Calculated properties

Formula, System, Theory, Remark, Initial-state O 1s binding energy relative to the average for oxygen in the defect-free film [eV], "O 1s BE shift (initial state only, same atom, defective minus pristine) [eV]"
amorphous InGaZnO4 of low density (5.24 g/cm³), "O atom (bonded to 1 Ga and 2 Zn; 2.81 Å from the defect) at an O vacancy holding one H (charge +1; as H on metal; the missing O was bonded to 2 Ga and 1 Zn; nearest metals Ga at 1.9 Å, Zn at 2.7 Å, Ga at 3.1 Å, Zn at 3.2 Å and Ga at 3.3 Å)", r2SCAN, "not checked against measurements; a learned potential made the glass; without the cell's charged background, about 0.2 eV higher per unit of positive charge; with the core hole its sign may differ", -0.16, -0.07